First-principles data

[hybrid DFT (HSE06)] C26H24Br2CoN4O8 (space group No. 2): computed E_gap = 3.4 eV
[r²SCAN+U] BaFeLaO6Ti (space group No. 216): maximum spin moment within an atomic sphere = 3.99 Bohr magnetons
[r²SCAN+U] Co2F8MgSr (space group No. 10): cell volume per atom = 13 A^3/atom
[DFT (r2SCAN)] BaIrSi (space group Cmce): barium 5p occupation number per atom = 6.0, Ba 5p-band center vs. EF (occupied states) = -13.76 eV, iridium 5d occupation number per atom = 8.3, Ir 5d-band center vs. EF (occupied states) = -2.69 eV, silicon 3p occupation number per atom = 3.2, Si 3p-band center vs. EF (occupied states) = -2.93 eV